When Mg6Pd5Au (Cmmm) is calculated with r2SCAN, the Im ε_inter at ħω = 0.5 eV is 64, the Im ε_inter at ħω = 0.75 eV is 18, the Im ε_inter at ħω = 1 eV is 8.2, the Im ε_inter at ħω = 1.25 eV is 5.1, the Im ε_inter at ħω = 1.5 eV is 4.0 and the Im ε_inter at ħω = 2 eV is 5.7.
We ran r2SCAN on CrLiS2 (P-3m1) and found that its average electron effective mass is 1.40 m₀.
We ran r2SCAN+rVV10 on K5Fr2O2Cl3 (I4/mmm) and found that its formation energy relative to the convex hull is 14 meV per atom, its crystallographic density Dx is 3.59 g/cm^3 and its ΔHf (incl. SOC) is -1.731 eV/atom.
When C15H14N4O (P21) is calculated with HSE06, the calculated band gap is 3.34 eV.